DFT results

RPBE//rev-vdW-DF2 run on reaction C2H5* → CH3CH* + H* on Si-terminated ZrSi2(021) (axes c < a < b) finished: E_TS − E_IS, with the adsorbed reactant as initial state = 1.14 eV